First-principles data

crystal  space group  case  method  remark  result
In5P2As2Sb  Imm2  +3% biaxial strain in the (001) plane  DFT-LDA  -  strain energy E_s 11.57 meV atom⁻¹; half-trace of the in-plane stress tensor (compression negative) 2.156 GPa
NaBiO2 (sodium bismuth oxide)  C2/c, monoclinic  +1.5% [001] uniaxial strain, lateral dimensions fixed  PBE+D4  -  electron effective mass m* 0.38 m₀
Ag5As  R32  +1.6% biaxial strain in the (0001) plane, other dimensions held  PBE+D3  doubtful: it includes the strain energy of another functional's geometry  strain energy E_s 0.702 meV atom⁻¹
In2SbBr  P-6m2, hexagonal  -  DFT-LDA  -  average volume per atom 31.2 Å³/atom
RhCo4Ni  P3m1  at 4 GPa  DFT (PBE)  -  total magnetic moment per atom 1.29 μB/atom
PbRe2O6 (lead rhenium oxide)  R-3m, rhombohedral  uniaxially strained by +2.4% along [0001]  DFT (PBEsol)  -  calculated electronic band gap 0.00 eV
L12 ZnPt3  -  -  DFT (PBEsol)  without LO-TO splitting  highest optical phonon frequency at Γ 198 cm-1
boron nitride  -  2D sheet  DFT (PBE)  -  ionization energy 5.91 eV
L12 Pd3Au  Pm-3m  -2% biaxial strain in the (110) plane  r2SCAN meta-GGA  doubtful  mean Fermi velocity ⟨v_F⟩ 2.780 10⁵ m/s
ZrPI  -  2D sheet, +2% equibiaxial in-plane strain  r2SCAN meta-GGA  doubtful  CBM depth below vacuum 4.78 eV
AlMoN2 (aluminum molybdenum nitride)  P-3m1, trigonal  -  PET-OMat-S (machine-learned potential)  -  modulus of rigidity (Hill average) 198.8 GPa; VRH Young's modulus 485.2 GPa; elastic stiffness constant C11 528.9 GPa; elastic stiffness constant C12 143.5 GPa; elastic stiffness constant C13 140.5 GPa; elastic stiffness constant C33 719.7 GPa
cubic MoPbO3  -  at 4 GPa  r2SCAN+rVV10  -  average volume per atom 12.5 Å³/atom